First-principles data

Q: What does r2SCAN+rVV10 give for hexafluoroacetylacetone (enol) adsorbed on amorphous SiO2 with 2.1 OSiMe3 and 2.1 OH per nm² (molecularly adsorbed at 0.69 per nm²) (remark: one small patch, and a learned potential made the glass; the surface is metastable, as it has a lower form)?
A: The closest-contact distance between adsorbate H and surface O atoms not bonded to each other is 2.19 Å and the largest change in O-H bond length on adsorption is -0.012 Å.

Task: estimate the r2SCAN+rVV10 result for Hf(OtBu)4 adsorbed on hydroxylated α-Al2O3(0001), with 15.3 bridging OH per nm² (coverage 0.73 per nm², intact).
Answer: closest-contact distance between adsorbate H and surface O atoms not bonded to each other 2.42 Å and largest change in Hf-O bond length on adsorption 0.016 Å